First-principles data

When Cs2 O5 Se2 (space group P1) is calculated with GGA-PBEsol (remark: doubtful), the orientationally averaged effective hole mass (harmonic average) is 6.322 m₀.
We ran r²SCAN on Cs4 O1 Rb2 Te2 (space group C2/m) (remark: doubtful) and found that its orientationally averaged effective hole mass (harmonic average) is 4.032 m₀.
When F2 I1 Na1 (space group P6_3/mmc) is calculated with GGA-PBEsol, the orientationally averaged effective hole mass (harmonic average) is 0.793 m₀.
When K2SnBrI3 (space group Immm) is calculated with LDA, the orientationally averaged effective hole mass (harmonic average) is 0.086 m₀.
We ran WC on Ca2 H1 Sb1 (space group P4/nmm) and found that its orientationally averaged effective hole mass (harmonic average) is 0.416 m₀.
When La1 Na1 O6 Sn2 (space group R3) is calculated with vdW-DF-C09, the orientationally averaged effective hole mass (harmonic average) is 1.775 m₀.
We ran WC on Li3 Lu2 Sc1 Se6 (space group P-31m) and found that its orientationally averaged effective hole mass (harmonic average) is 0.357 m₀.
When Ag1 Cu1 Ge1 S4 Zn1 (space group I-4) is calculated with rSCAN, the orientationally averaged effective hole mass (harmonic average) is 0.371 m₀.